DFT results

ScSbTe in P4/nmm, No. 129 was studied in SCAN+rVV10, where its formation energy equals -0.96 eV/atom.
Mg$_{3}$IrAu$_{2}$ in P4/mmm, No. 123 was studied in GGA-PBEsol, where its lowest zone-center optical phonon frequency (negative if imaginary) equals 60.58 1/cm.
WMo$_{2}$Se$_{6}$ in P$\bar{6}$m2, No. 187 (under biaxial strain of +1.5% in the (0001) plane) was studied in GFN1-xTB (tight binding) (remark: doubtful: it relaxed to a cell whose proportions differ from the given one's by over 8%), where its CBM effective mass equals 1.03 mₑ.
Within HSE, VMo$_{3}$SSe$_{7}$ in P3m1, No. 156 is found to have a net spin moment of 0.08 μB/atom.